DFT results

r²SCAN+rVV10 predicts that the band of the twist of NH2 bonded to N and Ru (mixed with the bend of NH bonded to N and Ru; rock of NH2 bonded to N and Ru; one mode per cell) at the reacting site after the step O-Ru(EtCp)* + N2H4 → O-Ru(NHNH2)* + EtCpH (earlier: Ru(EtCp)(dmpd) binds at O-H and loses dmpd as Hdmpd; dmpd = 2,4-dimethylpentadienyl) on (101)-oriented alpha-cristobalite SiO₂ with 4.9 Q3 Si-OH surface sites per nm² (1.6 nm² cell) (remark: the product may have lower forms) has a contribution of the assigned motion to the band of 41 %.

r²SCAN+rVV10 predicts that the band of the bend of CH bonded to two C and Ru (mixed with the skeletal bend at CH bonded to two C and Ru; the 4th highest in wavenumber of 4 such; 6 modes per cell) at the reacting site after the step N-H* + Ru(EtCp)(dmpd) → N-Ru(EtCp)* + Hdmpd (dmpd = 2,4-dimethylpentadienyl) on β-Si₃N₄(0001) (NH₂: 6.0 nm⁻², NH: 6.0 nm⁻²) (1.5 nm² cell) (remark: the product may have lower forms) has a contribution of the assigned motion to the band of 62 %.